Simulation summary

Calculations on neutral carbon at an interstitial site in Ta3B2 (P4/mbm) (B-rich limit, 30-atom supercell) with PET-MAD-S 1.6 (machine-learned potential) yield a defect formation energy of 1.14 eV. Calculations on a neutral vacancy on the gallium sublattice (site 2 of 2) in Ga2NbSbO8 (Cm) (36-atom host supercell, chemical potentials taken from the elemental phases) with DFT-LDA (remark: doubtful: it includes the strain energy of another functional's geometry) yield a defect formation energy of 9.96 eV. Calculations on a neutral Cd vacancy in Cd2Ta2O7 (Fd-3m) (44-atom cell, from the pure elements) with MACE-MPA-0 (machine-learned potential) yield a defect formation energy of 3.76 eV. With optB88-vdW, we obtain for a neutral Cu interstitial in W2Mo2Se5Te3 (P3m1) (36-atom cell, from the pure elements) (remark: doubtful: it includes the strain energy of another functional's geometry) a defect formation energy of 1.83 eV.